AlSiCN [#31] was studied in MPB, on r2SCAN with the gap of HSE06, where its least pitch of two waveguides at 450 nm equals 586 nm. Ba3Pb3TiNb4O18 [R3m] was studied in MPB, on r2SCAN with the gap of HSE06, where its least pitch of two waveguides at 450 nm equals 541 nm. Within MPB, on r2SCAN with the gap of HSE06, zinc thioaluminate (ZnAl2S4) [#227] is found to have a least pitch of two waveguides at 450 nm of 523 nm. Within MPB, on r2SCAN with the gap of HSE06, hexagonal perovskite Ba5Nb4O15 is found to have a least pitch of two waveguides at 450 nm of 657 nm. tin tungstate (SnWO4) [#15] was studied in MPB, on r2SCAN with the gap of HSE06, where its least pitch of two waveguides at 450 nm equals 516 nm. Within MPB, on r2SCAN with the gap of HSE06, Ba3MgTiWO9 [#186] is found to have a least pitch of two waveguides at 450 nm of 729 nm. rutile (titanium dioxide) was studied in MPB, on r2SCAN with the gap of HSE06, where its least pitch of two waveguides at 450 nm equals 464 nm.